Ti4Ag5Au (#38) was studied in N12, where its calculated band gap equals 0.0 eV. Within DFT (PBEsol), Pt7Pd2(0001) (#162) (20.3 Å thick layer) is found to have a calculated band gap of 0.0 eV. Mg3IrCu2(10-10) (#164) (11.4 Å thick layer) was studied in DFT-LDA, where its calculated band gap equals 0.0 eV. Within HISS, Pt4Pd5Ge4(101) (#87) (3.7 Å thick layer) is found to have a calculated band gap of 0.0 eV. Lu2Cu2Co2As3P (C2) was studied in SOGGA, where its calculated band gap equals 0.0 eV. Within r2SCAN meta-GGA, HfZr3NbN5(010) (#44) (9.0 Å thick layer) is found to have a calculated band gap of 0.0 eV. Within HSE06 hybrid DFT, MgSc2N(10-10) (#194) (8.3 Å thick layer) is found to have a calculated band gap of 0.0 eV. PdBiAs(001) (#198) (12.7 Å thick layer) was studied in HSE06 hybrid DFT, where its calculated band gap equals 0.0 eV.